We ran MACE-MPA-0 (machine-learned potential) on orthorhombic scandium cadmium indium oxide ScCdInO4 [Imma] and found that its shear modulus (Hill average) is 46.73 GPa, its Young's modulus (Hill average) is 125.1 GPa, its Poisson's ratio (Hill average) is 0.339, its longitudinal speed of sound in a polycrystal is 5.790 km/s, its transverse speed of sound in a polycrystal is 2.859 km/s and its elastic Debye temperature is 396.9 K.

When orthorhombic vanadium nickel silicide VNi3Si8 [Cmmm] is calculated with PET-OMat-S (machine-learned potential), the shear modulus (Hill average) is 36.77 GPa and the Young's modulus (Hill average) is 101.1 GPa.